Calculated properties

r2SCAN gives ThPt2Sn2 in No. 11 a magnetic moment of 0.00 μB/atom.
r2SCAN predicts that K2IrTlH6 in No. 225 has a magnetic moment of 0.00 μB/atom.
r2SCAN gives CsFe2As2 in No. 139 a bulk modulus of 35 GPa.
Measurements on KF (Fm-3m) find a formation enthalpy of -567.2 kJ/mol, or -2.939 eV/atom. PBE gives B1 potassium fluoride a formation energy of -2.71 eV/atom.